PBE0 gives magnesium on the hafnium site in ferroelectric orthorhombic hafnia a metastable (2-/1-) defect level above the top of the valence band of 1.49 eV.
HSE06 gives Ge on Zr's site next to Mg on Zr's site in monoclinic ZrO2 (P21/c) a metastable (2-/1-) defect level above the top of the valence band of 1.31 eV, a metastable (2-/1-) defect level below the bottom of the conduction band of 3.90 eV, a metastable (3-/2-) defect level above the top of the valence band of 4.12 eV, a metastable (3-/2-) defect level below the bottom of the conduction band of 1.09 eV, a metastable (4-/3-) defect level above the top of the valence band of 3.90 eV and a metastable (4-/3-) defect level below the bottom of the conduction band of 1.31 eV.
r²SCAN gives tantalum on the hafnium site in ordered Hf$_{0.5}$Zr$_{0.5}$O$_{2}$ (Pc, monoclinic) (alloy in an ordered configuration) a metastable (2-/1-) defect level above the top of the valence band of 4.44 eV.